Simulation summary

defect chalcopyrite ZnGa2Te4 (I-4), interstitial H / DD-RSH-CAM / transition level above valence band (+1/-1) 1.18 eV / transition level below conduction band (+1/-1) 0.79 eV
AgInS2 (Pna21), S on In's site / hybrid DFT (HSE06) / transition level above valence band (+1/0) 0.29 eV / transition level below conduction band (+1/0) 1.32 eV / transition level above valence band (0/-1) 0.94 eV / transition level below conduction band (0/-1) 0.67 eV
monoclinic ordered Hf0.5Zr0.5O2 (No. 7), Hf monovacancy paired with Ta substituting for Hf (VHf–TaHf), ordered alloy / DFT (r2SCAN) / transition level above valence band (-1/-3) 0.94 eV
orthorhombic GaInZnO4 (No. 63), Mg substituting for In (MgIn) / hybrid DFT (HSE06) (remark: further charges may be stable) / transition level above valence band (0/-1) 0.76 eV / transition level below conduction band (0/-1) 1.98 eV
ZrSe3 (P21/m), interstitial H / r2SCAN+rVV10 with HSE06 band edges (remark: further charges may be stable) / transition level above valence band (+1/-1) 0.91 eV / transition level below conduction band (+1/-1) 0.13 eV
Sr2B5O9(OH)·H2O (P1), interstitial H / DD-RSH-CAM / transition level above valence band (+1/-1) 6.03 eV / transition level below conduction band (+1/-1) 3.51 eV
Bi2Si2O7 (C2/m), F on O's site, site 8j at 0.25 0.15 0.25 / r2SCAN with HSE06 band edges (remark: further charges may be stable) / transition level above valence band (+1/0) 2.55 eV / transition level below conduction band (+1/0) 0.94 eV
orthorhombic ZrO2 (No. 29), Sc substituting for Zr (ScZr) / r2SCAN with HSE06 band edges (remark: further charges may be stable) / transition level above valence band (+1/-1) 0.94 eV / transition level below conduction band (+1/-1) 4.56 eV
4H-SiC (No. 186), B substituting for Si paired with B substituting for C (BSi–BC) / hybrid DFT (HSE06) (remark: at or just beyond a band edge in HSE06) / transition level above valence band (+1/0) -0.03 eV / transition level below conduction band (+1/0) 3.17 eV
tetragonal Ag2LiPS4 (No. 121), interstitial H (H_i) / r2SCAN with HSE06 band edges / transition level above valence band (+1/-1) 1.36 eV / transition level below conduction band (+1/-1) 1.40 eV
monoclinic HfO2 (No. 14), interstitial Li paired with Ba substituting for Hf (Li_i–Ba_Hf) / hybrid DFT (HSE06) (remark: the host may rearrange around Ba_Hf–Li_i(+1)) / transition level above valence band (+1/-1) 1.39 eV / transition level below conduction band (+1/-1) 4.30 eV
wurtzite AlN (No. 186), Al monovacancy paired with Zn substituting for Al (VAl–ZnAl) / PBE0 (remark: Zn_Al–v_Al can rearrange into a lower defect) / transition level above valence band (0/-1) 1.93 eV / transition level above valence band (-1/-2) 2.67 eV / transition level above valence band (-2/-3) 3.33 eV
rhombohedral AlCdSbTe (No. 160), Te on the Sb site (TeSb) / hybrid DFT (HSE06) / transition level above valence band (+1/0) 1.77 eV / transition level below conduction band (+1/0) 0.01 eV
rhombohedral DyOF, O monovacancy (VO) / DD-RSH-CAM (remark: further charges may be stable; 4f levels left out) / transition level above valence band (-1/-2) 7.41 eV / transition level below conduction band (-1/-2) 1.08 eV
orthorhombic SrS3 (No. 41), F substituting for S (FS), on the 8b lattice site at 0.14, 0.17, 0.64 / r2SCAN+rVV10 with HSE06 band edges (remark: further charges may be stable) / transition level above valence band (0/-1) 0.21 eV / transition level below conduction band (0/-1) 1.81 eV
triclinic SnTiCa2Si2O10 (No. 2), F substituting for O (FO), Wyckoff 2i, at 0.27 0.39 0.6 in direct coordinates / hybrid DFT (HSE06) (remark: further charges may be stable) / transition level above valence band (+1/0) 4.14 eV / transition level below conduction band (+1/0) 0.91 eV